GaAl7Sb8 (Cm, No. 8), neutral vacancy on the antimony sublattice (site 4 of 8), calculated in a cell of 32 atoms / OFR2 / calculated largest energy gap near the Fermi level 0.201 eV / calculated energy gap between occupied and unoccupied states 0.000 eV
PtPd3 (P-6m2, No. 187) / DFT-r2SCAN / calculated bandgap 0.00 eV
Sc6NiPt3Cu6 (P-6) / DFT-PBEsol / atomic volume 16.4 Å^3/atom
Hg7Se3Te4 (Cm, No. 8), neutral vacancy on the mercury sublattice (site 4 of 7), 42 atoms per supercell, pure elements as reference / N12 (remark: doubtful: it includes the strain energy of another functional's geometry) / ΔEf 1.53 eV
K2CaSnO4 (P2/m, No. 10) / DFT-r2SCAN / a-axis lattice constant 5.836 Å / unit cell dimension b 3.333 Å / c-axis lattice parameter 6.429 Å
TiAu9 (C2/m, No. 12) / DFT-PBEsol / average DOS within approximately ±0.4 eV of the Fermi level 0.457 states/eV per atom
In5N2P2Sb (I-4m2, No. 119), (100) facet, thickness t = 7.8 Å / HISS / calculated bandgap 0.00 eV
Pt3Ni5Ge5Si3 (Cm, No. 8), neutral vacancy on the germanium sublattice (site 2 of 4), 32 atoms per supercell, pure elements as reference / MACE-MPA-0 (machine-learned potential) / ΔEf 1.54 eV
CdZnO2 (Pna21, No. 33), (100) facet, thickness t = 14.7 Å / vdW-DF-cx / calculated bandgap 0.46 eV
WFe4Zn (F-43m, No. 216), gold on the iron site, 1 of 16 replaced / PBEsol+DMFT / largest persistent d-electron local moment in the paramagnet 1.055 μ_B / max. instantaneous d moment 2.039 μ_B
CrAl (Fd-3m, No. 227), manganese on the chromium site, 1 of 16 replaced / DFT-r2SCAN (remark: doubtful: the moment doesn't fit the electron count, so bands are partly filled on this k-mesh) / calculated largest energy gap near the Fermi level 0.286 eV / calculated energy gap between occupied and unoccupied states 0.000 eV
YClBr2 (C2/m, No. 12), tellurium on the bromine site, 1 of 16 replaced / RS-DDH / calculated energy gap between occupied and unoccupied states 3.143 eV / net spin magnetic moment per cell 1 μ_B / largest single-site spin moment (m_max) 0.638 μ_B
Bi2OS2 (P4/nmm, No. 129), carbon on the sulfur site (4-fold site), 12.5% C-doped / rVV10 (remark: doubtful: the k-mesh, or the interpolation on it, may be too coarse) / mean distance between the dopant and its 4 nearest neighbours 2.824 Å
HfS2 (hafnium(IV) sulfide), two-dimensional crystal / DFT-HSE06 / IP 7.06 eV
SrIrZn2 (P63/mmc, No. 194), (10-10) facet, thickness t = 7.4 Å / r²SCAN+D3(BJ) (remark: doubtful: it includes the strain energy of another functional's geometry) / γ_surf 1.26 J/m²
LaRuIrP2 (P4/nmm, No. 129) / PET-OMAD-S (machine-learned potential) / elastic stiffness coefficient c44 64.20 GPa / Poisson's ratio from the Hill-averaged bulk and shear moduli 0.316 / longitudinal wave velocity of the polycrystalline aggregate 4.961 km s⁻¹ / S-wave velocity of the polycrystalline material 2.572 km s⁻¹ / Debye temperature from elastic constants 335.4 K